Calculated properties

a regular As-As bond with added H near the interface of Al2O3 on As-terminated In0.5Ga0.5As(001), 1.2 Å into the In0.5Ga0.5As from interface 2, the lower As-terminated (001) face of In0.5Ga0.5As against Al2O3; HISS (remark: one site in one model; one charge is only metastable; the passivant doesn't stay bonded at the defect; includes a wider rearrangement of the stack; the same calculation in HSE06 missed its lab check); +2/+1 CTL relative to the In0.5Ga0.5As VBM -1.47 eV; +1/0 CTL relative to the In0.5Ga0.5As VBM 1.04 eV